{"formula": "orthorhombic CaB₂C₆", "sg": "Fmm2", "xc": "AMSET (on HSE06's bands)", "electron mobility in the photodiode [cm2/V·s]": 326.3, "mobility μ_p of holes in the photodiode material [cm2/V·s]": 311.3}
{"formula": "orthorhombic Ti₃GaO", "sg": "Cmcm", "case": "spin-orbit: if heavy", "xc": "DFT-r2SCAN", "r2SCAN resistivity of a square wire of width 8 nm at room temperature, including any spin-orbit correction [μΩ cm]": 31.9}